- LaYMg<sub>6</sub> (#166): DFT-r2SCAN mass density 3.08 g/cm^3, energy relative to the most stable decomposition products 4 meV atom⁻¹, cohesive energy E<sub>c</sub> 2.41 eV per atom, D(E<sub>F</sub>) 0.46 per eV per atom